First-principles data

| formula | symmetry | case | method | remark | ΔE<sub>f</sub> [eV] |
|---|---|---|---|---|---|
| ZrTi<sub>6</sub>Sn<sub>4</sub> | No. 166 | point defect v<sub>Sn</sub><sup>0</sup> (10-fold site), 33-atom host supercell, chemical potentials taken from the elemental phases | DFT-PBEsol | - | 3.60 |
| TaNbO<sub>5</sub> | No. 10 | point defect Ta<sub>Nb</sub><sup>0</sup>, 28-atom host supercell, chemical potentials taken from the elemental phases | OFR2 | doubtful: it includes the strain energy of another functional's geometry | -0.58 |
| Zr4AlN2 | Cmcm | neutral Zr vacancy (3-fold site), 28-atom cell, from the pure elements | DFT (r2SCAN) | - | 2.61 |
| CdZnGeO<sub>4</sub> | No. 8 | point defect v<sub>Cd</sub><sup>0</sup> (5-fold site), 28-atom host supercell, chemical potentials taken from the elemental phases | SevenNet-l3i5+D3(BJ) (machine-learned potential) | - | 4.03 |
| Ge<sub>11</sub>Si | No. 146 | point defect v<sub>Ge</sub><sup>0</sup> (site 4 of 7), 48-atom supercell, Si-rich conditions | DFT (r2SCAN) | - | 2.84 |
| Ag<sub>3</sub>Te | No. 221 | point defect v<sub>Ag</sub><sup>0</sup>, 32-atom supercell, Ag-rich conditions | r2SCAN+SOC | doubtful: it includes the strain energy of another functional's geometry | -0.11 |
| WPt<sub>6</sub>Zn | No. 123 | point defect Pt<sub>Zn</sub><sup>0</sup>, 32-atom host supercell, chemical potentials taken from the elemental phases | DFT (r2SCAN) | - | 1.67 |
| Ca<sub>2</sub>NiAgC | No. 123 | point defect v<sub>Ca</sub><sup>0</sup>, 30-atom host supercell, chemical potentials taken from the elemental phases | DFT (r2SCAN) | - | 2.80 |
| perovskite CsCaH3 | Pm-3m | neutral Li interstitial, 40-atom cell, from the pure elements | AM05 | doubtful: it includes the strain energy of another functional's geometry | 1.09 |
| Cd<sub>3</sub>Zn<sub>2</sub>S<sub>5</sub> | No. 44 | point defect Cd<sub>i</sub><sup>0</sup>, 30-atom host supercell, chemical potentials taken from the elemental phases | hybrid DFT (HSE06) | doubtful: it includes the strain energy of another functional's geometry | 3.82 |
| Au<sub>2</sub>Cu<sub>3</sub>InSn<sub>6</sub> | No. 148 | point defect Au<sub>Cu</sub><sup>0</sup> (next to 1 Au, 1 In and 6 Sn), 24-atom host supercell, chemical potentials taken from the elemental phases | DFT (r2SCAN) | - | -0.23 |
| TaSnPt<sub>2</sub>Se<sub>8</sub> | No. 6 | point defect Ta<sub>i</sub><sup>0</sup>, 24-atom host supercell, chemical potentials taken from the elemental phases | MACE-MPA-0 (machine-learned potential) | doubtful: it includes the strain energy of another functional's geometry | 0.35 |
| Zr<sub>2</sub>Cu<sub>2</sub>GeSiSb<sub>2</sub> | No. 115 | point defect Zr<sub>Ge</sub><sup>0</sup>, 32-atom host supercell, chemical potentials taken from the elemental phases | r2SCAN+D3(BJ) | doubtful: it includes the strain energy of another functional's geometry | 2.10 |
| Ba<sub>2</sub>Mg<sub>3</sub>Ag | No. 166 | point defect v<sub>Ag</sub><sup>0</sup>, 24-atom host supercell, chemical potentials taken from the elemental phases | MS2 | doubtful: it includes the strain energy of another functional's geometry | 0.75 |
| Sr<sub>3</sub>HfNb<sub>2</sub>O<sub>9</sub> | No. 123 | point defect v<sub>O</sub><sup>0</sup> (site 2 of 4), 30-atom host supercell, chemical potentials taken from the elemental phases | MACE-MPA-0 (machine-learned potential) | - | 6.75 |
| ScCu2Zn10 | P-1 | neutral Zn vacancy (12-fold site), 26-atom cell, from the pure elements | DFT (r2SCAN) | - | 1.12 |